Computed values

Fe₅Ge₂ (space group C2/m) by r2SCAN+rVV10 => magnetic moment 1.9 μB per atom
CoGaSn (space group Pnma) by DFT (r2SCAN) => magnetic moment 0.0 μB per atom
Tb₂NiB₁₀ (space group Pbam) by DFT (r2SCAN) (remark: 4f moments left out) => magnetic moment 0.0 μB per atom
Si₂(CN₂)N₂ (space group Aea2) by DFT (r2SCAN) => magnetic moment 0.0 μB per atom
Mn₂FeMoO₆ (space group P1) by r2SCAN+U => magnetic moment 0.4 μB per atom
K2NiF4-type potassium tetrafluorocobaltate(II) by DFT (r2SCAN) => magnetic moment 0.0 μB per atom
KLiBeO₂ (space group C2/c) by DFT (r2SCAN) => magnetic moment 0.0 μB per atom
dreyerite (BVO) by DFT (r2SCAN) => magnetic moment 0.0 μB per atom
elpasolite K₂NaYF₆ by DFT (r2SCAN) => magnetic moment 0.0 μB per atom
K₂HgSiTe₄ (space group I4̄2m) by r2SCAN+rVV10 => magnetic moment 0.0 μB per atom
protactinium diantimonide (space group P4/nmm) by rev-vdW-DF2 => magnetic moment 0.0 μB per atom
InAl3Sb4 (space group P-43m) by r2SCAN+rVV10 => magnetic moment 0.0 μB per atom